Computed values

Calculations on the formation of the O⁺/IrF4⁻ ion pair in electron collisions with free IrOF4 molecules with CCSD(T)//ωB97X-D3(BJ) (remark: not checked against measurements; a large triples correction) yield an E_th (thermochemical, 0 K) of 11.93 eV.
Calculations on the gas-phase dissociative electron attachment e⁻ + RuCl(CO) → Ru(CO) + Cl⁻ with B2GP-PLYP-D3(BJ)//ωB97X-D3(BJ) (remark: not checked against measurements; a ground state's spin is unsure) yield an E_th (thermochemical, 0 K) of -0.06 eV.
Calculations on the gas-phase ion-pair formation e⁻ + Ir(dmae)2 → Ir(dmae)⁻ + dmae⁺ (rearranged) + e⁻ (dmae: 2-dimethylaminoethoxo) with B2GP-PLYP-D3(BJ)//ωB97X-D3(BJ) (remark: not checked against measurements; a ground state's spin is unsure) yield an E_th (thermochemical, 0 K) of 10.17 eV.
With PBE0-D3(BJ)//ωB97X-D3(BJ), we obtain for the gas-phase ion-pair formation e⁻ + Ru(OAc)3 → Ru(OAc)2⁺ + OAc⁻ + e⁻ (remark: not checked against measurements) an E_th (thermochemical, 0 K) of 7.90 eV.
With CCSD(T)//ωB97X-D3(BJ), we obtain for the fragmentation of an isolated IrF2(OH) molecule into IrF2⁻ and OH upon electron attachment (remark: not checked against measurements) an E_th (thermochemical, 0 K) of -0.17 eV.
With ωB97M-V//ωB97X-D3(BJ), we obtain for the gas-phase dissociative electron attachment e⁻ + In(allyl)3 → In(allyl)2 + allyl⁻ (remark: not checked against measurements) an E_th (thermochemical, 0 K) of 1.43 eV.
Calculations on the gas-phase dissociative ionization e⁻ + GaH3(NMe3) → GaH2(NMe3)⁺ + H + 2 e⁻ with B2GP-PLYP-D3(BJ)//ωB97X-D3(BJ) (remark: not checked against measurements) yield an E_th (thermochemical, 0 K) of 8.74 eV.
Calculations on the gas-phase dissociative ionization e⁻ + Si(SiMe3)F2 → SiF2⁺ + SiMe3 + 2 e⁻ with PBE0-D3(BJ)//ωB97X-D3(BJ) (remark: not checked against measurements) yield an E_th (thermochemical, 0 K) of 12.17 eV.
With CCSD(T)//ωB97X-D3(BJ), we obtain for the gas-phase dissociative ionization e⁻ + InMe3(PH3) → InMe2(PH3) + CH3⁺ + 2 e⁻ (remark: not checked against measurements) an E_th (thermochemical, 0 K) of 12.60 eV.
With B2GP-PLYP-D3(BJ)//ωB97X-D3(BJ), we obtain for the gas-phase dissociative electron attachment e⁻ + ZnEt(CF3) → Zn(CF3)⁻ + C2H5 (remark: not checked against measurements) an E_th (thermochemical, 0 K) of 1.12 eV.
With PBE0-D3(BJ)//ωB97X-D3(BJ), we obtain for the gas-phase ion-pair formation e⁻ + GaFBr2 → GaFBr⁺ + Br⁻ + e⁻ (remark: not checked against measurements) an E_th (thermochemical, 0 K) of 8.68 eV.
With B2GP-PLYP-D3(BJ)//ωB97X-D3(BJ), we obtain for the gas-phase ion-pair formation e⁻ + AcOH → CH2C(O)OH⁺ (rearranged) + H⁻ + e⁻ (parent molecule: acetic acid) (remark: not checked against measurements) an E_th (thermochemical, 0 K) of 11.77 eV.
With B2GP-PLYP-D3(BJ)//ωB97X-D3(BJ), we obtain for the gas-phase dissociative ionization e⁻ + Hf(NMe2)3(OiPr) → Hf(NMe2)2(OiPr)⁺ + NMe2 + 2 e⁻ (remark: not checked against measurements) an E_th (thermochemical, 0 K) of 9.47 eV.
With ωB97M-V//ωB97X-D3(BJ), we obtain for the F-loss channel forming CHF2⁻ in DEA to gaseous CHF3 (remark: not checked against measurements) an E_th (thermochemical, 0 K) of 4.69 eV.
Calculations on the gas-phase dissociative electron attachment e⁻ + EtCOMe → CH3CO⁻ + C2H5 (parent molecule: 2-butanone) with CCSD(T)//ωB97X-D3(BJ) (remark: not checked against measurements) yield an E_th (thermochemical, 0 K) of 3.10 eV.
Calculations on the gas-phase dissociative electron attachment e⁻ + CBr → C⁻ + Br with B2GP-PLYP-D3(BJ)//ωB97X-D3(BJ) (remark: not checked against measurements) yield an E_th (thermochemical, 0 K) of 2.10 eV.
Calculations on the gas-phase dissociative electron attachment e⁻ + GaCl2(NHtBu) → GaCl2 + NHtBu⁻ with r2SCAN-D4//ωB97X-D3(BJ) (remark: not checked against measurements) yield an E_th (thermochemical, 0 K) of 2.58 eV.
Calculations on the gas-phase ion-pair formation e⁻ + MoSF3 → MoSF2⁺ + F⁻ + e⁻ with r2SCAN-D4//ωB97X-D3(BJ) (remark: not checked against measurements) yield an E_th (thermochemical, 0 K) of 10.37 eV.
Calculations on the gas-phase ion-pair formation e⁻ + CoCp(CO)(NH3) → CoCp(CO)⁻ + NH3⁺ + e⁻ with r2SCAN-D4//ωB97X-D3(BJ) (remark: not checked against measurements; a ground state's spin is unsure) yield an E_th (thermochemical, 0 K) of 9.40 eV.
With PBE0-D3(BJ)//ωB97X-D3(BJ), we obtain for the gas-phase dissociative ionization e⁻ + ZrCl4(thf) → ZrCl4⁺ + THF + 2 e⁻ (thf: tetrahydrofuran) (remark: not checked against measurements) an E_th (thermochemical, 0 K) of 11.99 eV.
With B2GP-PLYP-D3(BJ)//ωB97X-D3(BJ), we obtain for the gas-phase dissociative ionization e⁻ + MoCp2Cl → MoCp2⁺ + Cl + 2 e⁻ (remark: not checked against measurements) an E_th (thermochemical, 0 K) of 9.54 eV.
Calculations on the gas-phase dissociative ionization e⁻ + SiMe2(NH2) → SiMe2⁺ + NH2 + 2 e⁻ with PBE0-D3(BJ)//ωB97X-D3(BJ) (remark: not checked against measurements) yield an E_th (thermochemical, 0 K) of 11.10 eV.
With CCSD(T)//ωB97X-D3(BJ), we obtain for the gas-phase dissociative ionization e⁻ + Se(NMe2)2 → Se(NMe2)⁺ + NMe2 + 2 e⁻ (remark: not checked against measurements) an E_th (thermochemical, 0 K) of 9.49 eV.
Calculations on dissociative ionization of gaseous InFCl into InF + Cl⁺ + 2 e⁻ by electron impact with r2SCAN-D4//ωB97X-D3(BJ) (remark: not checked against measurements) yield an E_th (thermochemical, 0 K) of 14.96 eV.